RPBE//r²SCAN+rVV10 gives the clean Ir(100) surface after uptake of 0.9 H atoms/nm² (1.18 nm² cell) (remark: r2SCAN+rVV10 missed its lab check on level shifts) a WF of 5.40 eV and a work function shift with respect to the unmodified surface of 0.00 eV. PBE0-D3(BJ) predicts that gaseous GeCl3(NHMe) has a total dipole moment of 2.60 D, a HOMO level of -7.83 eV, a calculated energy difference between the LUMO and the HOMO of 6.26 eV, a vibrational zero-point energy of 154.6 kJ mol⁻¹, a standard molar entropy at 298 K of 407 J/(mol K) and a harmonic IR peak position of the most intense band of 520 cm⁻¹. HISS + transition-state theory with a kT/h prefactor gives a threefold-coordinated Si with two O and one Si neighbours and an unpaired dangling bond, near the SiO2/Si(110) interface (1.4 Å into the amorphous SiO2 from interface 1, total charge 0, reaction: Si-H → bare Si + H in a nearby bond) (remark: one path at one site in one model; the bonds that change differ from those named; a lower spin state wasn't relaxed; the same calculation in HSE06 missed its lab check) a log10 of the ZPE-corrected forward rate constant in s⁻¹ at 125 °C of -29.8, a log10 of the ZPE-corrected forward rate constant in s⁻¹ at 400 °C of -12.1, a log10 of the ZPE-corrected reverse rate constant in s⁻¹ at 125 °C of 3.2 and a log10 of the ZPE-corrected reverse rate constant in s⁻¹ at 400 °C of 7.4. r²SCAN gives a Zn atom (neighbours O at 1.90, 2.04 and 2.12 Å; H at 1.66 Å; nearest metal Ga at 2.79 Å; 1.66 Å from the defect) at an O vacancy holding one H (charge +1; as H on metal; the missing O was bonded to 1 In and 3 Zn; nearest metals Zn at 1.9 Å, Zn at 1.9 Å, Zn at 2.3 Å, In at 2.4 Å and Ga at 3.6 Å) in InGaZnO4 (amorphous, quench rate = 270 K/ps) (remark: such values missed their lab check; a learned potential made the glass; the sign means little, as η is near 1) a ⁶⁷Zn C_Q of -25.4 MHz and an EFG asymmetry parameter η of 0.90. r²SCAN+rVV10 with HSE06 band edges predicts that interstitial Cr in As2Se3 (C2/m) (in the growth that favours it most, with chemical potentials relative to the elements of -1.87 eV for Cr) (remark: a lower state may be missing; the defect may not keep this charge in a larger cell; not checked against measurements) has a ΔEf(q = +4) with the Fermi energy at the VBM of 1.11 eV, a ΔEf(q = -2) with the Fermi energy at the VBM of 5.19 eV and a ΔEf(q = -3) with the Fermi energy at the VBM of 5.52 eV. optB88-vdW//r²SCAN+rVV10 gives an inhibitor layer of hexafluoroacetylacetone (enol) (bound by Hhfac + OH* → C5HO2F6* + H2O) on amorphous HfO2 with 6.7 OH per nm² (1.19 nm² cell) (remark: r2SCAN+rVV10 missed its lab check on layers' densities and losses; one patch of a glass that a learned potential made) a reaction energy per newly adsorbed molecule as the surface density rises from 0 to 0.8 molecules/nm² of -0.91 eV, a reaction energy per newly adsorbed molecule as the surface density rises from 0.8 to 1.7 molecules/nm² of -1.05 eV, a reaction energy per newly adsorbed molecule as the surface density rises from 1.7 to 2.5 molecules/nm² of -0.84 eV and a reaction energy per newly adsorbed molecule as the surface density rises from 2.5 to 3.3 molecules/nm² of 0.28 eV. r²SCAN molecular dynamics predicts that one impact of a neutral 50 eV Ar atom on Br-passivated 2×1 Si(100) surface with each dimer atom capped by a single Br (incident at 75° from the normal, on a line that passes 1.68 Å from Br 2.1 Å above the top and 0.29 Å from Br 2.1 Å above the top, slab at 0 K, depths below the host's highest atom, negative above it) (remark: one trajectory, not a mean) has an instantaneous projectile kinetic energy (t = 124.9 fs) of 47.33 eV. PBE0-D3(BJ)//ωB97X-D3(BJ) predicts that the gas-phase ion-pair formation e⁻ + HfCp(OMe) → Hf(OMe)⁺ + Cp⁻ + e⁻ (remark: not checked against measurements) has a thermochemical threshold at 0 K of 8.69 eV. optB88-vdW//rev-vdW-DF2 gives the dissociation of adsorbed MoCl4 into adsorbed MoCl3 and Cl on O-precovered Mo(110) (10.7 O atoms per nm²) (1.12 nm² cell) (remark: the same calculation in rev-vdW-DF2 missed its lab check on clean surfaces' barriers; the layer has a lower arrangement that the search missed) a transition-state energy referenced to the vapour-phase reactant of -2.66 eV and a transition-state energy relative to that on the clean surface, both referenced to the gas phase of 2.81 eV. DD-PBE0 + transition-state theory with r²SCAN prefactors predicts that interstitial H in amorphous In-Ga-Zn oxide (In:Ga:Zn = 1:4:1) (mean over sites) (remark: a learned potential made the glass; not checked against measurements; in r2SCAN it would probably ionise first at some sites) has a log10 of the jump rate in Hz at 100 °C, lowest-barrier H hop between metal neighbours, charge state -1 of 0.7, a log10 of the jump rate in Hz at 250 °C, lowest-barrier H hop between metal neighbours, charge state -1 of 4.2 and a log10 of the jump rate in Hz at 400 °C, lowest-barrier H hop between metal neighbours, charge state -1 of 6.2. r²SCAN + Landauer transport predicts that Mn segregated to the Σ11 (113)[1-10] symmetric tilt GB in face-centred cubic Cu (substituting for Cu, 1.18 solute atoms per nm²) (remark: this method missed its lab check on pure metals' clean boundaries; what a magnetic solute adds depends strongly on the functional; may not be converged) has a segregation-induced change in GB specific resistance of 0.0318 fΩ m², a RA product of 0.0969 fΩ m², an electron reflection coefficient R (mean) of 9.90 % and an area-normalized Landauer conductance of 1.022 ×10¹⁵ S/m². r²SCAN on r²SCAN+rVV10 geometries gives a surface Ru atom (bonded to 9 Ru, and to O of the adsorbate; 1.2 Å below the adsorbate-free surface's top heavy atom) beside intact adsorbed tBuOH on O(2×2)/Ru(0001) surface with hcp-site O at 1/4 ML coverage (coverage 0.99 per nm²) a ground-state partial charge on Ru from Bader analysis of 0.15 e and a Bader charge on core-ionised Ru, counting the hole's positive charge of -0.14 e.